Simulation summary

Al3W8B (space group P422) was studied in GGA-PBEsol (remark: without LO-TO splitting), where its highest zone-center phonon frequency equals 575 cm⁻¹.
Within rVV10, MoSTe (space group Cm) (+3% uniaxial strain along [010]) (remark: without LO-TO splitting) is found to have a highest zone-center phonon frequency of 381 cm⁻¹.
Within rVV10, Te2Se (space group P63mc) (+3% uniaxial strain along [1-100]) (remark: without LO-TO splitting) is found to have a highest zone-center phonon frequency of 174 cm⁻¹.
Within PET-OMat-S (machine-learned potential), RbCdCl3 (space group P63/mmc) (+1.5% biaxial strain in the (10-10) plane) (remark: without LO-TO splitting) is found to have a highest zone-center phonon frequency of 238 cm⁻¹.
Within GGA-PBEsol, monoclinic Cu2SiS3 (space group Cc) (+3% biaxial strain in the (001) plane) (remark: without LO-TO splitting) is found to have a highest zone-center phonon frequency of 513 cm⁻¹.
Within HSE, Sn2Ag2Ba (space group I4/mmm) (+0.75% biaxial strain in the (100) plane) (remark: without LO-TO splitting) is found to have a highest zone-center phonon frequency of 155 cm⁻¹.
Within GGA-PBEsol, CaNi2P2 (space group I4/mmm) (remark: without LO-TO splitting) is found to have a highest zone-center phonon frequency of 379 cm⁻¹.
Within optB88-vdW, ordered BaSe0.25S0.5Te0.25 (space group Pmmm) (remark: without LO-TO splitting) is found to have a highest zone-center phonon frequency of 197 cm⁻¹.
Within PET-OMAD-S (machine-learned potential), Ba3Se2Te (space group P-3m1) (remark: without LO-TO splitting) is found to have a highest zone-center phonon frequency of 142 cm⁻¹.
Within r²SCAN, Bi2SnIn2 (space group C2/m) (-1% biaxial strain in the (100) plane) (remark: without LO-TO splitting) is found to have a highest zone-center phonon frequency of 116 cm⁻¹.
Within r²SCAN, CdHOBr (space group P63mc) (+4.5% biaxial strain in the (0001) plane, other dimensions held) (remark: without LO-TO splitting) is found to have a highest zone-center phonon frequency of 3716 cm⁻¹.
Within GGA-PBEsol, ZnCuMg6 (space group I4/mmm) (remark: without LO-TO splitting) is found to have a highest zone-center phonon frequency of 258 cm⁻¹.